DFT results

formula & space group & functional & m_e* [m₀] \\
\hline
K2MgHfO4 (potassium magnesium hafnium oxide) & C2/m & PBEsol & 0.75 \\